Computed values

| Compound | Symmetry | Case | Method | Remark | Formation energy [eV] |
|---|---|---|---|---|---|
| Cs2AgCl7 | C2/m | V_{Cl} (q = 0) (2-fold site), 30-site supercell, all Δμ = 0 relative to the elemental phases | PET-OMat-S (machine-learned potential) | - | 1.10 |
| YHfGe | P4/nmm | Y_{Hf} (q = 0), 24-site supercell, all Δμ = 0 relative to the elemental phases | optB86b-vdW | doubtful: it includes the strain energy of another functional's geometry | 0.36 |
| CrRh4Ga3 | R-3m | neutral Rh vacancy (14-fold site), 32-atom cell, from the pure elements | vdW-DF2 | doubtful: it includes the strain energy of another functional's geometry | 0.43 |
| Hf2Ta2SSe7 | P3m1 | V_{Se} (q = 0) (site 4 of 7), 36-site supercell, all Δμ = 0 relative to the elemental phases | MACE-MPA-0 (machine-learned potential) | doubtful: it includes the strain energy of another functional's geometry | 2.70 |